{"compound": "Fe₈V₄Tb", "space_group": "I4/mmm, tetragonal", "method": "PBE", "volume per atom [Å^3/atom]": 13}
{"compound": "NbNaO₂S", "space_group": "P4/mmm, tetragonal", "method": "PBE", "computed band gap [eV]": 0.9}